Computed values

hybrid DFT (HSE06) gives manganese monochloride (space group No. 221) a HSE06 band gap of 0.08 eV.